Simulation summary

crystal  system  theory  remark  thermochemical threshold energy at 0 K [eV]
the gas-phase dissociative electron attachment e⁻ + WO2Me2 → WO2Me⁻ + CH3  -  PBE0-D3(BJ)//ωB97X-D3(BJ)  not checked against measurements  1.72
the gas-phase dissociative ionization e⁻ + HfH(iPr)3 → Hf(iPr)3 + H⁺ + 2 e⁻  -  PBE0-D3(BJ)//ωB97X-D3(BJ)  not checked against measurements  17.09
the gas-phase dissociative electron attachment e⁻ + SiBr4 → SiBr3⁻ + Br  -  PBE0-D3(BJ)//ωB97X-D3(BJ)  not checked against measurements  0.69
gas-phase dissociative ionization e⁻ + BH2(NHMe) → BH2⁺ + NHMe + 2 e⁻  -  PBE0-D3(BJ)//ωB97X-D3(BJ)  not checked against measurements  14.17
dissociative electron ionisation of isolated RuCl2(CO) (products: RuCl2, CO⁺, 2 e⁻)  -  PBE0-D3(BJ)//ωB97X-D3(BJ)  not checked against measurements  15.43
the gas-phase ion-pair formation e⁻ + SiMeCl → SiMe⁺ + Cl⁻ + e⁻  -  ωB97M-V//ωB97X-D3(BJ)  not checked against measurements  7.84
dissociation of an isolated VCl<sub>3</sub>I molecule into VCl<sub>3</sub> and I⁻ upon capture of a free electron  -  r2SCAN-D4//ωB97X-D3(BJ)  not checked against measurements  -0.89
the gas-phase dissociative ionization e⁻ + HfCl3(OiPr) → HfCl2(OiPr) + Cl⁺ + 2 e⁻  -  r2SCAN-D4//ωB97X-D3(BJ)  not checked against measurements  18.33
the gas-phase dissociative ionization e⁻ + CaH → Ca + H⁺ + 2 e⁻  -  CCSD(T)//ωB97X-D3(BJ)  not checked against measurements  15.24
gas-phase dissociative ionization e⁻ + SiMe(NC4H8) → SiMe + NC4H8⁺ (rearranged) + 2 e⁻  ligand: pyrrolidino  B2GP-PLYP-D3(BJ)//ωB97X-D3(BJ)  not checked against measurements  9.18
gas-phase dissociative ionization e⁻ + Ta(NtBu) → Ta⁺ + NtBu + 2 e⁻  -  PBE0-D3(BJ)//ωB97X-D3(BJ)  not checked against measurements; an atom's spin-orbit lowering may be too small  13.08
gas-phase dissociative electron attachment e⁻ + In(CH2SiMe3)Cl2 → InCl2⁻ + CH2SiMe3  -  r2SCAN-D4//ωB97X-D3(BJ)  not checked against measurements  -0.70